First-principles data

- tetragonal BiMgO<sub>2</sub>F (No. 99): r²SCAN + spin-orbit coupling VB spin splitting 27 meV, linear-in-k valence-band spin-splitting parameter 0.39 eV Å, conduction band spin-splitting energy 150 meV, spin-splitting parameter α of the conduction band 1.3 eV Å
- tetragonal BaRhAsF (No. 129): DFT-r2SCAN reflection dip wavelength λ<sub>dip</sub> 480 nm, minimum reflectance of the dip 27 %